{"formula": "a Ge vacancy near the interface of HfO2 on Ge(001)", "case": "1.8 Å into the Ge from interface 1, the upper (001) face of Ge against HfO2, at a site bonded to 4 Ge", "xc": "HSE06 hybrid DFT", "remark": "one site in one model; one charge is only metastable; includes a wider rearrangement of the stack; not converged with the cell's size; this method missed its lab check; includes rebonding", "vertical CTL (-3 → -4) referenced to the Ge VBM [eV]": 1.33, "reorganisation energy released in charge state -4 after vertical charge transition from -3 [eV]": 0.14, "vertical CTL (-4 → -3) referenced to the Ge VBM [eV]": 0.91, "reorganisation energy released in charge state -3 after vertical charge transition from -4 [eV]": 0.28, "configuration-coordinate difference ΔQ between the -3 and -4 charge states [amu^½ Å]": 9.5}